* InSn (P4/mmm), +2% uniaxial strain along [100], other dimensions held: r²SCAN+SOC (remark: doubtful) energy relative to the unstrained cell 2.858 meV/atom
* ordered BaMnSn0.75Ge0.25 (I4mm): HSE (remark: not the ground state) net magnetic moment 1.64 μB per atom
* ordered Mg0.5Zn0.5KH2F (I4/mmm): GGA-PBEsol (remark: doubtful) mean electronic relative permittivity 3.410, long-wavelength refractive index (mean over directions) 1.847
* Zr2Mo3Ir (R-3m): r²SCAN lowest optical phonon at the zone centre (negative if imaginary) 110.7 cm⁻¹